With GGA-PBEsol, we obtain for the (10-10) surface of delta-AuSn [P63/mmc] (11.3 Å film) a surface energy γ of 0.72 J/m2.
Calculations on a (101̄0) slab of Al1 Ni1 Zr1 [P6̄2m, no. 189] (d_slab = 17.7 Å) with GGA-PBEsol yield a surface energy γ of 2.32 J/m2.
With MEAM (force field), we obtain for a (0001) slab of Co2 Fe1 [P3̄m1, no. 164] (d_slab = 6.2 Å) a surface energy γ of 1.96 J/m2.
With MACE-MPA-0 (machine-learned potential), we obtain for a (101̄0) slab of Au1 Pt1 [R3̄m, no. 166] (d_slab = 5.8 Å) a surface energy γ of 1.25 J/m2.
Calculations on a (101̄0) slab of Ag1 Mg1 [R3̄m, no. 166] (d_slab = 4.3 Å) with GGA-PBEsol yield a surface energy γ of 0.91 J/m2.
With PET-OMat-S (machine-learned potential), we obtain for a (110) slab of Co1 Sc1 Te1 [F4̄3m, no. 216] (d_slab = 6.4 Å) a surface energy γ of 1.08 J/m2.
With PET-OMat-S (machine-learned potential), we obtain for the (11-20) surface of InGa2PAs2 [P3m1] (8.2 Å film) a surface energy γ of 0.47 J/m2.
Calculations on a (001) slab of O2 Rh1 [P4₂/mnm, no. 136] (d_slab = 9.3 Å) with GGA-PBEsol (remark: doubtful: it includes the strain energy of another functional's geometry) yield a surface energy γ of 2.17 J/m2.
Calculations on a (110) slab of alpha-Ta (d_slab = 11.7 Å) with EAM (force field) yield a surface energy γ of 1.97 J/m2. Measurements on Ta (bcc, Im-3m) find a mean surface energy of 2.9 J/m² (best value, extrapolated to 0 K).
Calculations on a (110) slab of B2 C3 Th3 [P2/m, no. 10] (d_slab = 10.4 Å) with r2SCAN meta-GGA (remark: doubtful: it includes the strain energy of another functional's geometry) yield a surface energy γ of 1.04 J/m2.
With GGA-PBEsol, we obtain for a (112̄0) slab of Co1 Cu1 Si4 [R3̄m, no. 166] (d_slab = 5.8 Å) (remark: doubtful: it includes the strain energy of another functional's geometry) a surface energy γ of 1.60 J/m2.
With PET-OMat-S (machine-learned potential), we obtain for a (112̄0) slab of C1 N3 Ta2 W2 [P3m1, no. 156] (d_slab = 4.4 Å) a surface energy γ of 2.59 J/m2.
Calculations on a (001) slab of Al1 Ti1 W1 [Fmm2, no. 42] (d_slab = 7.0 Å) with WC (remark: doubtful: it includes the strain energy of another functional's geometry) yield a surface energy γ of 2.41 J/m2.
Calculations on a (010) slab of Cu2 Ni1 Pt1 [C2/m, no. 12] (d_slab = 5.3 Å) with optB88-vdW (remark: doubtful: it includes the strain energy of another functional's geometry) yield a surface energy γ of 2.31 J/m2.
With GGA-PBE, we obtain for a (111) slab of δ-TiH₂ [Fm3̄m, no. 225] (d_slab = 15.3 Å) a surface energy γ of 1.29 J/m2.
Calculations on a (110) slab of Cu1 Ni1 [Pm3̄m, no. 221] (d_slab = 7.9 Å) with GGA-PBEsol yield a surface energy γ of 2.03 J/m2.